First-principles data

Stillinger-Weber (force field) run on ordered Cd0.5Hg0.5S0.5Se0.5 [R3m] finished: V/N = 26.4 Å³/atom
PBE+D3(BJ) run on rhombohedral Sb [R-3m], (10-11) surface, 18.0 Å film finished: DOS near E_F (about ±0.2 eV) = 0.133 states/eV per atom
PW91 run on TiSiC2 [R3m] finished: orientationally averaged effective hole mass (harmonic average) = 1.412 m₀
PBE+D3(BJ) run on MoSSe [Pm], iodine substitutional on selenium (site 2 of 4), 1 in every 8 substituted finished: substitutional energy = 1.33 eV
LDA run on Na3As-type trisodium antimonide(0001) surface, 18.9 Å thick film finished: electron affinity = 2.56 eV; vs observed: Na3Sb (P63/mmc): electron affinity = 2.1 eV
GFN1-xTB (tight binding) run on W2SSe3 [P3m1], As substituting for S, 1 in 4 finished: calculated largest gap near E_F = 0.302 eV, calculated gap between the highest occupied and lowest unoccupied levels = 0.000 eV
PBEsol run on YRh3C [Pm-3m], neutral vacant yttrium site, 40-atom cell, μ_i = μ_i(pure element) finished: energy of formation = 4.85 eV
LDA run on HfPtSSe3 [Pm], nanosheet, 1L nanosheet finished: energy of cleavage = 0.35 J/m^2
PBE+D3 run on ordered AlP0.75As0.25 [R3m], selenium substitutional on arsenic, 1 in every 4 substituted (remark: doubtful) finished: net magnetic moment of the simulation cell (spin only) = 0.333 Bohr magnetons, max. atomic spin moment m_s = 0.043 Bohr magnetons
PET-OMAD-S (machine-learned potential) run on MgSnN2 [P3m1] (remark: without LO-TO splitting) finished: highest Γ-point phonon frequency = 658 1/cm
PBE run on monoclinic bismuth vanadium tetraoxide [C2/c] (remark: doubtful) finished: heat of formation = -1.75 eV/atom
PBE run on Be3ZnSSe3 [R3m] finished: heat of formation = -0.80 eV/atom